Calculated properties

Task: estimate the PET-MAD-S 1.6 (machine-learned potential) result for YZrP2 [R-3m] (remark: without LO-TO splitting).
Answer: highest zone-center phonon frequency 314 cm-1

Task: estimate the PBEsol result for RbZnP [P-6m2, #187] (remark: without LO-TO splitting).
Answer: highest zone-center phonon frequency 321 cm-1

Task: estimate the PBE0 result for NaIrTe2 [P63/mmc] (+1.5% biaxial strain in the (0001) plane) (remark: without LO-TO splitting).
Answer: highest zone-center phonon frequency 183 cm-1

Q: What does PET-MAD-S 1.6 (machine-learned potential) give for LiK2BiCl6 [R3, #146] (remark: doubtful; without LO-TO splitting)?
A: The highest zone-center phonon frequency is 272 cm-1.